DFT results

At the rev-vdW-DF2//r2SCAN+rVV10 level, the removal of one surface atom as YCl3(g) on originally adsorbate-free (111) facet of bixbyite Y₂O₃ after an uptake of 4.6 HCl per nm² (1.94 nm² cell) (remark: not checked against measurements; a rebuilt layer, which a real surface needn't reach; an upper bound) shows a removal energy (at the easiest site found, with any ligands taken from the surface) of 6.17 eV.
At the a collision-limit estimate on PBE0-D3(BJ) with Lindemann falloff level, the gas-phase reaction CH3C(CH2)OH → CH2C(CH2)OH + H (remark: not checked against measurements) shows a log10 of an upper bound on the rate constant in s⁻¹ (300 °C, in 100 Pa of N2) of -16.1.
According to DFT (PBEsol), (Be, O)-codoped rock-salt AlN with 4.17% of the cations replaced by Be and 4.17% of the anions by O (stress-free, one quasi-random Al46Be2N46O2 cell) (remark: the same calculation in r2SCAN+rVV10 missed its lab check) has an energy relative to the wurtzite phase of 218.0 meV per formula unit.
At the harmonic transition-state theory on r2SCAN+rVV10//rev-vdW-DF2 level, the reaction AlFI3* → AlI3* + F* on Al/Ir-terminated IrAl(110) (remark: the same calculation in rev-vdW-DF2 missed its lab check on barriers; the barrier may be far too high, as the path may not begin at the reactant's lowest pose; only an estimate, as no saddle converged) shows a log10 of the backward rate constant in s⁻¹ (300 °C, per site at unit coverages) of 6.1.